We ran r2SCAN on FeRhCu [P4/nmm] and found that its ε_2^inter(0.5 eV) is 35, its ε_2^inter(0.75 eV) is 26, its ε_2^inter(1 eV) is 33, its ε_2^inter(1.25 eV) is 39, its ε_2^inter(1.5 eV) is 42 and its ε_2^inter(2 eV) is 27.
We ran r2SCAN on Ca2MoO5 [C2] and found that its calculated hydrostatic deformation potential of the lowest direct gap (dE/d ln V) is -1.61 eV and its incompressibility K is 77.5 GPa.
We ran r2SCAN on monoclinic HfTaPt4 [C2/m, #12] and found that its average partial charge on hafnium by Bader partitioning is 1.96 e, its average partial charge on tantalum by Bader partitioning is 1.82 e and its average partial charge on platinum by Bader partitioning is -0.94 e.
We ran r2SCAN on half-Heusler MgPtSb and found that its N_5d(E_F) of Pt in states/(eV·Pt atom) is 0.29, its N_5s(E_F) of Sb in states/(eV·Sb atom) is 0.043 and its N_5p(E_F) of Sb in states/(eV·Sb atom) is 0.65.
We ran r2SCAN+rVV10 on Rb3AsSe16 [Fd-3] and found that its V/N is 28.9 Å3/atom.
When tetragonal Ca4PdZn [P4/mmm, #123] is calculated with r2SCAN (remark: metallic, and in good metals electrons carry most of the heat), the electronic thermal conductivity LσT at 300 K (Wiedemann–Franz) is 46 W/m·K, the ratio of bulk to shear moduli (K/G) is 1.75, the compressional wave velocity is 4.06 km s⁻¹, the v_t is 2.31 km s⁻¹, the Debye sound velocity v_D is 2.57 km s⁻¹, the Θ_D is 248 K and the amorphous limit of the lattice thermal conductivity is 0.51 W/m·K.
We ran r2SCAN+U on tetragonal Na3UF8 [I4/mmm, #139] and found that its uranium 6d occupation number per atom is 1.3, its normalized first moment of the occupied U 6d projected density of states about the VBM is -4.78 eV, its uranium 5f occupation number per atom is 2.3, its normalized first moment of the occupied U 5f projected density of states about the VBM is -2.33 eV, its fluorine 2p occupation number per atom is 5.5 and its normalized first moment of the occupied F 2p projected density of states about the VBM is -3.46 eV.
When monoclinic Li2SbSe3 [C2/m, #12] is calculated with r2SCAN, the plasma energy ħω_p is 2.33 eV, the v_F,rms is 3.97 ×10⁵ m/s, the ρ_0 × λ is 37.3 ×10⁻¹⁶ Ω m², the min. plasma freq. is 2.08 eV, the largest principal plasma frequency is 2.53 eV and the resistivity–mean free path product along the best axis is 31.3 ×10⁻¹⁶ Ω m².
When monoclinic MnTeO4 [P2/c, #13] is calculated with r2SCAN+U, the shear modulus μ is 63.9 GPa, the Young's modulus E is 166 GPa, the ν is 0.30, the density is 5.77 g cm⁻³, the incompressibility K is 136 GPa and the universal anisotropic index is 0.36.
When orthorhombic Ti3Nb2Ge4 [Pnma, #62] is calculated with r2SCAN, the V/N is 16.0 Å3/atom.
We ran r2SCAN on orthorhombic Y3Au [Pnma, #62] and found that its shear modulus μ is 21.4 GPa, its Young's modulus E is 56.5 GPa, its ν is 0.32, its density is 6.62 g cm⁻³, its incompressibility K is 51.1 GPa and its universal anisotropic index is 0.42.
We ran r2SCAN on tetragonal SrPd2Zn4 [P4_2/mnm, #136] and found that its unscreened Drude ħω_p is 6.01 eV, its lowest principal unscreened plasma frequency is 5.35 eV, its first (lowest) plasmon energy is 6.64 eV, its localised surface plasmon Q factor (−ε_1/ε_2) for 633 nm light is 0.40, its percentage of solar radiation absorbed by an opaque slab is 35 % and its fraction of daylight transmitted by a 10-nm-thick film is 31 %.